Calculated properties

Crystal & Case & Theory & Remark & I_IR per cell (in-plane, x + y) [km/mol] \\
\hline
alpha-cristobalite SiO₂ (101) surface carrying 4.9 × 10¹⁴ single silanols/cm² & band of the O-H stretch of weakly hydrogen-bonded OH bonded to Si (one mode per cell) at the reacting site after the step Zn-O-H* + Hf(NMe2)4 → Zn-O-Hf(NMe2)3* + HNMe2 (earlier: ZnMe2 binds at O-H and loses Me as CH4, then H2O replaces the grafted group's Me with OH, releasing CH4), 1.6 nm² cell & DFT (PBEsol) & not checked against measurements; the product may have lower forms; rough, from few k-points & 830 \\